DFT (PBEsol) predicts that a neutral selenium-on-sulfur antisite defect in rhombohedral TlAlSSe (R3m) (28-atom supercell, elemental reference states) has a formation energy E_f of 0.2 eV.

r2SCAN meta-GGA predicts that a neutral vacancy on the molybdenum sublattice (next to 1 Ge and 9 Si) in orthorhombic Mo3GeSi5 (Fmm2) (27 atoms per supercell) (remark: doubtful: the average over energy may be far from the value at the Fermi level itself, and can even change the other way) has an electronic density of states near the Fermi level (within about 0.4 eV) of 0.138 states/eV per atom.